P-42_1m BaTe3(001)/Fd-3m Ge(100) stack
functional: r2SCAN+rVV10
W_sep: 0.710 J/m^2
minimum distance across the interface d_min: 2.55 Å
interface dipole potential step ΔV: 0.418 eV

F-43m ZrCoBi(110) on I-42d CuGaS2(110)
functional: r2SCAN+rVV10
W_sep: 1.48 J/m^2
minimum distance across the interface d_min: 2.16 Å
interface dipole potential step ΔV: -1.09 eV

Fm-3m Ca(111)/Fm-3m K2Te(111) stack
functional: r2SCAN+rVV10
remark: this method failed a lab check: work of separation
W_sep: 0.227 J/m^2

anti-CdI2-type Nb2C(01−12) covered by V(110)
functional: r2SCAN+rVV10
W_sep: 4.25 J/m^2
adhesion work (no more than twice the surface energy of the metal): 4.25 J/m^2
equilibrium contact angle: 63.0 deg
separation between the metal and substrate slabs: 1.68 Å

I4/mmm NbPd3(001) on I41/amd NbBO4(110)
functional: r2SCAN+rVV10
remark: this method failed a lab check: work of separation
W_sep: 2.32 J/m^2

P63/mmc Ti2AlN(0001) on Pm-3m CoGa(111)
functional: r2SCAN+rVV10
W_sep: 5.04 J/m^2
minimum distance across the interface d_min: 2.19 Å
contact potential: 0.377 eV

I4/mmm SrO2(001)/P4_2/mnm SnO2(100) stack, fit 2
functional: r2SCAN+rVV10
W_sep: 0.328 J/m^2
minimum distance across the interface d_min: 2.48 Å
interface dipole potential step ΔV: -0.708 eV

Fm-3m Al(111)/P-3m1 Ba5Nb4O15(0001) stack
functional: r2SCAN+rVV10
remark: this method failed a lab check: work of separation
W_sep: 0.895 J/m^2

I4_1/amd Mo2N(101)/F-43m DyNiSb(110) stack
functional: r2SCAN+rVV10
remark: this method failed a lab check: work of separation
W_sep: 3.29 J/m^2

P4/nmm CaHBr(001) on Pm-3m BaSnO3(100)
functional: r2SCAN+rVV10
W_sep: 0.301 J/m^2
minimum distance across the interface d_min: 3.08 Å
interface dipole potential step ΔV: -0.213 eV

Pm-3m ZrIr3(100)/P4/mmm CoPt(001) stack
functional: r2SCAN+rVV10
W_sep: 6.24 J/m^2
minimum distance across the interface d_min: 2.56 Å
contact potential: 0.654 eV

Pm-3m NbRh3(100)/Fm-3m BaTe(100) stack
functional: r2SCAN+rVV10
remark: this method failed a lab check: work of separation
W_sep: 1.58 J/m^2

rock salt-type NbC(001) covered by Mo(110)
functional: r2SCAN+rVV10
W_sep: 3.74 J/m^2
adhesion work (no more than twice the surface energy of the metal): 3.74 J/m^2
equilibrium contact angle: 83.8 deg
separation between the metal and substrate slabs: 1.50 Å

P6_3/mmc LiNbO2(0001)/P4_2/mnm TiO2(110) stack
functional: r2SCAN+rVV10
W_sep: 1.08 J/m^2
minimum distance across the interface d_min: 1.91 Å
interface dipole potential step ΔV: -3.37 eV

R32 Ni3Se2(10-11)/C2/m CuAl(001) stack
functional: r2SCAN+rVV10
W_sep: 1.70 J/m^2
minimum distance across the interface d_min: 2.28 Å
contact potential: 0.158 eV

Im-3m Na(110)/P6_222 NbSi2(0001) stack
functional: r2SCAN+rVV10
W_sep: 1.06 J/m^2
minimum distance across the interface d_min: 2.90 Å
contact potential: -1.15 eV

Pna2_1 ZnGeN2(120)/C2/c BiVO4(11-1) stack
functional: r2SCAN+rVV10
W_sep: 1.30 J/m^2
minimum distance across the interface d_min: 1.82 Å
interface dipole potential step ΔV: 0.778 eV

P6_3/mmc Mg(0001)/Fm-3m LiF(100) stack
functional: r2SCAN+rVV10
remark: this method failed a lab check: work of separation
W_sep: 0.215 J/m^2

Fm-3m Al(111)/R-3m RbLaO2(0001) stack
functional: r2SCAN+rVV10
remark: this method failed a lab check: work of separation
W_sep: 0.288 J/m^2

ilmenite-type MgTiO3(0001) covered by In(101)
functional: r2SCAN+rVV10
remark: this method failed a lab check: a work of adhesion's change between two substrates
W_sep: 0.650 J/m^2
adhesion work (no more than twice the surface energy of the metal): 0.648 J/m^2
equilibrium contact angle: 75.3 deg

Pnma IrGe(101)/Im-3m W(110) stack
functional: r2SCAN+rVV10
W_sep: 4.68 J/m^2
minimum distance across the interface d_min: 2.54 Å
contact potential: 0.143 eV

Fm-3m PbS(100) on Amm2 BaTiO3(010), fit 2
functional: r2SCAN+rVV10
W_sep: 0.545 J/m^2
minimum distance across the interface d_min: 2.39 Å
interface dipole potential step ΔV: -0.0389 eV

P2_1/c HfO2(10-1)/R-3m NaHF2(01-12) stack
functional: r2SCAN+rVV10
W_sep: 1.19 J/m^2
minimum distance across the interface d_min: 2.22 Å
interface dipole potential step ΔV: 1.24 eV

Fm-3m KCl(100)/F-43m YNiSb(110) stack, fit 3
functional: r2SCAN+rVV10
W_sep: 0.530 J/m^2
minimum distance across the interface d_min: 2.83 Å
interface dipole potential step ΔV: -1.43 eV

R-3m KLaS2(0001) on P63/mmc BN(0001)
functional: r2SCAN+rVV10
W_sep: 0.212 J/m^2
minimum distance across the interface d_min: 3.18 Å
interface dipole potential step ΔV: -0.312 eV

Ibam Ti6Ge5(010) on P42/mbc SeO2(100)
functional: r2SCAN+rVV10
remark: this method failed a lab check: work of separation
W_sep: 3.13 J/m^2

P4_2/mnm FeF2(101)/P3_121 Te(10-10) stack
functional: r2SCAN+rVV10
W_sep: 0.466 J/m^2
minimum distance across the interface d_min: 2.87 Å
interface dipole potential step ΔV: 0.231 eV

P-4m2 InGaP2(100) [zincblende (110)]/I-42d CuInS2(110) stack
functional: r2SCAN+rVV10
W_sep: 1.57 J/m^2
minimum distance across the interface d_min: 2.23 Å
interface dipole potential step ΔV: -0.330 eV

P6_3/mmc PdTe(10-10)/Fm-3m CsH(100) stack
functional: r2SCAN+rVV10
remark: this method failed a lab check: work of separation
W_sep: 0.292 J/m^2

Fm-3m Al(110)/Pm-3m Ti3InN(110) stack, fit 4
functional: r2SCAN+rVV10
W_sep: 3.58 J/m^2
minimum distance across the interface d_min: 2.63 Å
contact potential: 0.653 eV

Pm-3m ScAl3(110)/Ia-3 In2O3(110) stack
functional: r2SCAN+rVV10
remark: this method failed a lab check: work of separation
W_sep: 2.82 J/m^2

Pmn2_1 Cu2HgSiS4(010)/Fm-3m GeTe(111) stack
functional: r2SCAN+rVV10
W_sep: 0.362 J/m^2
minimum distance across the interface d_min: 2.41 Å
interface dipole potential step ΔV: 0.231 eV